Computed values

We ran PBEsol on a (110) slab of tetragonal manganese bismuth oxide (MnBiO4) [I41/amd, no. 141] (film 10.2 angstroms in thickness) and found that its theoretical bandgap energy is 0.0 eV.